First-principles data

| compound | case | theory | remark | attacked silicon to leaving silicon distance [Å] | Si(attacked)–S(molecule) distance [Å] | distance between the S of the molecule and the transferred H [Å] | Si(leaving)–H(transferred) distance [Å] |
|---|---|---|---|---|---|---|---|
| amorphous Si40C44H60 (SiC:H, [H] = 42 at.%) | reaction Si-Si + H2S → Si-SH + H-Si of one molecule with one Si-Si bond, at one 2.21 Å bond picked for a low transition state, with the attacked Si bonded to 1 H, 2 C and 1 Si, and the leaving Si to 3 C and 1 Si at angles of 88°, 100° and 115° to the bond, in the product | r2SCAN+rVV10 | the glass is a bond-switching model; other bonds change too; the attacked bond doesn't fully break | 2.63 | 2.32 | 2.45 | 1.52 |